DFT results

diamond (C), substitutional oxygen dopant neighboring a substitutional aluminum dopant, charge 0, spin 1/2, about Cs symmetry, nucleus: C with 4 C at 1.48 to 1.55 Å, 1.48 Å from the atom with the most spin, mean of 2 alike by HSE06 → isotropic ¹³C hyperfine coupling constant -26.9 MHz, anisotropic ¹³C HFC A_aniso (A∥ = A_iso + 2A_aniso) 1.34 MHz, Voronoi atomic spin population ρ -0.001 electrons, integrated s spin density inside the atomic PAW sphere -0.004 electrons, p-projected spin magnetization within the atom's PAW sphere -0.015 electrons
ZrHfO4 [Pc], substitutional tantalum on the hafnium site neighboring substitutional aluminum on the zirconium site, ordered alloy, lowest-energy configuration for each charge state by HSE06 (remark: the supercell may bias an open shell's anisotropy; its two charges lie on unlike sites or axes; a charge isn't stable at this strain; not checked against measurements) → defect level E(0/-1) − E_v, (001) biaxial strain of +2% 5.039 eV
Al2O3/In0.5Ga0.5As(001) with the substrate ending in a cation plane, O atom (bonded to 3 Al at 1.77 to 1.80 Å; 2.2 Å from the defect's centre; 2.7 Å into the amorphous Al2O3 from the interface) at an O vacancy (charge +2; 1.7 Å into the amorphous Al2O3 from the interface) in a stack by PBEsol ΔSCF on HSE06 geometries (remark: atoms' shifts narrowly missed their lab check; one small model of the interface; the alloy is an ordered stand-in) → O 1s core-level shift (CLS) referenced to the same atom in the defect-free cell 1.81 eV, initial-state part of the defect-induced O 1s BE shift (same atom, with vs. without the defect) 1.77 eV, final-state term of ΔE_B(O 1s) relative to the same atom in the defect-free model 0.04 eV
short-circuited Ru(0001)/HfO2(111)/Ru(0001) capacitor with a polar Pca2_1 film, 6 cation planes thick, hcp Ru strained to fit the film, abrupt single-domain model, polarization counted from cubic fluorite, with 1 O added for each outermost cation at its top interface, polarized away from the top interface by RPBE on r2SCAN+rVV10 geometries (remark: the same calculation in HSE06 missed its lab check) → n-type Schottky barrier with polarisation pointing away from the interface 2.73 eV, electron Schottky barrier height with polarization pointing toward the interface 2.15 eV, hole barrier height for polarization directed away from the interface 1.74 eV, E_F − E_V at the interface that the polarisation points towards 2.33 eV
clean wz-ZnO(10-10) surface, C atom (in C9H21O3Ti; bonded to H, O and 2 C; C-O 1.44 Å, C-C 1.51 to 1.52 Å; one of 2 alike) of the adsorbed product of the step Ti(OiPr)4 → Ti(OiPr)3* + OiPr*, at a coverage of 0.75/nm² by PBEsol ΔSCF on r2SCAN+rVV10 geometries (remark: not checked against measurements; the product may have lower forms) → core-level C 1s binding-energy shift (relative to C bonded to H, O and 2 C in gaseous Ti(OiPr)4) -0.41 eV
isolated slab with 6 metal-atom layers built from bulk ferroelectric Pca21 ZrO2 in the (001) orientation, polar axis c, 1×2 cell, 2 OH⁻ on the positive face and 2 H⁺ on the negative face, co-doped with 1 La for Zr and 1 F for O per 53 Å² cell, dopants in the outermost cation layer at the positive face by r2SCAN on r2SCAN+rVV10 geometries (remark: not checked against measurements) → ΔE_sol for host + hexagonal La2O3 + HF → La-doped host + monoclinic ZrO2 + H2O -2.262 eV per La
amorphous In-Ga-Zn oxide (In:Ga:Zn = 1:3:6), Zn atom (neighbours O at 1.86 and 1.86 Å; H at 1.58 Å; nearest metal Zn at 2.99 Å; 1.58 Å from the defect) at an O vacancy holding one H (charge +1; as H on metal; the missing O was bonded to 1 Ga and 3 Zn; nearest metals Zn at 1.7 Å, Zn at 2.1 Å, Ga at 2.7 Å, Zn at 2.7 Å and Ga at 3.5 Å) by r2SCAN (remark: not checked against measurements; a learned potential made the glass; without the cell's charged background, about 0.2 eV higher per unit of positive charge; with the core hole its sign may differ) → initial-state zinc 1s core-electron binding energy minus its mean value in the film without defects 1.09 eV, initial-state contribution to the Zn 1s binding energy shift, referenced to the same atom with no defect present 0.42 eV
amorphous GeSe2, reaction Se-Se + HBr → Se-Br + H-Se of one molecule with one Se-Se bond, at one 2.35 Å bond picked as typical, with the attacked Se bonded to 1 Se and 1 Ge, and the leaving Se to 1 Se and 1 Ge at an angle of 91° to the bond by PBE0-D3(BJ) on r2SCAN+rVV10 geometries (remark: a learned potential made the glass) → theoretical band gap at Γ of the host cell before the molecule is added 2.03 eV, theoretical zone-center band gap of the supercell with the intact molecule next to the reaction site 2.03 eV, theoretical band gap E_g at Γ for the transition structure 1.95 eV, theoretical E_g(Γ) of the product cell 2.07 eV
non-crystalline Ga-Zn oxide of metal composition Ga:Zn = 1:5, Zn atom (bonded to 4 O; to 5 O without the defect; 1.86 Å from the defect) at an O vacancy (charge 0; the missing O was bonded to 4 Zn; nearest metals Zn at 1.6 Å, Zn at 1.7 Å, Zn at 1.9 Å, Zn at 2.4 Å and Zn at 3.1 Å) by LAK on r2SCAN geometries (remark: such values missed their lab check; a learned potential made the glass) → zinc-67 quadrupolar coupling C_Q -19.1 MHz
Si, fluorine interstitial neighboring a substitutional bismuth dopant, M_tot = 0 μ_B at q = +2, M_tot = 1 μ_B at q = +1 by HISS (remark: one charge is never the lowest (negative U); the pair isn't bound at some charges; such values missed their lab check) → vertical optical ionization energy, electron to the conduction band, initial charge state +1 0.61 eV, vertical PL energy, valence band hole captured by the defect at q = +1 0.81 eV
amorphous Al2O3 bearing 7.2 fluorine atoms per square nanometer, C atom (bonded to H, O and 2 C) of intact adsorbed AlMe2(OiPr), at a coverage of 0.90/nm² by r2SCAN ΔSCF on r2SCAN+rVV10 geometries (remark: its lab check passed, but had no case like this; one small patch, and a learned potential made the glass; the surface is metastable, as it has a lower form; a bond of the surface opens) → C 1s BE (vs. E_vac of the adsorbate-free surface, one-point calibration to experiment) 292.74 eV
transition state of the gas-phase ligand exchange Ni(CH2CHCH2)Cp + In(CH3)3 → Ni(CH3)Cp + In(CH2CHCH2)(CH3)2, reaction path with 2S+1 = 1 by ωB97X-D3(BJ) → Ni-C distance (breaking bond) 2.31 Å, Mayer bond order for the Ni-C bond being cleaved 0.76, In-C distance (breaking bond) 3.28 Å, Mayer bond order for the In-C bond being cleaved 0.04, Ni-C distance (forming bond) 1.91 Å, forming-bond Ni-C Mayer BO 1.01